First-principles data

Calculations on C2H2 surface species on a NiAl(100) slab with aluminum termination with detailed balance with unit sticking on optB88-vdW//rev-vdW-DF2 (remark: the same calculation in rev-vdW-DF2 missed its lab check on binding energies) yield a log10 k_des(200 °C) in s⁻¹ of -16.2, a log10 k_des(300 °C) in s⁻¹ of -10.4 and a log10 k_des(400 °C) in s⁻¹ of -6.3.

Calculations on CH3NH2 adsorbed on the ZrAl3(110) surface, D0₂₃ structure, Al-terminated with detailed balance with unit sticking on optB88-vdW//rev-vdW-DF2 (remark: the same calculation in rev-vdW-DF2 missed its lab check on binding energies) yield a log10 k_des(200 °C) in s⁻¹ of 5.2, a log10 k_des(300 °C) in s⁻¹ of 7.1 and a log10 k_des(400 °C) in s⁻¹ of 8.4.

With detailed balance with unit sticking on optB88-vdW//rev-vdW-DF2, we obtain for AlH2Cp adsorbed on Al-terminated Ni2Al3(10-11) (remark: the same calculation in rev-vdW-DF2 missed its lab check on binding energies; an adsorbate's ring lies on the surface, and has nearly left its metal) a log10 k_des(200 °C) in s⁻¹ of -5.3, a log10 k_des(300 °C) in s⁻¹ of -0.8 and a log10 k_des(400 °C) in s⁻¹ of 2.2.

Calculations on Cu(P(CH3)3)(acac) adsorbed on Al/Cu-terminated η2-CuAl(001) (axes b < c < a) (acac: acetylacetonate) with detailed balance with unit sticking on RPBE//rev-vdW-DF2 (remark: the same calculation in rev-vdW-DF2 missed its lab check on binding energies) yield a log10 k_des(200 °C) in s⁻¹ of 5.1, a log10 k_des(300 °C) in s⁻¹ of 7.4 and a log10 k_des(400 °C) in s⁻¹ of 9.1.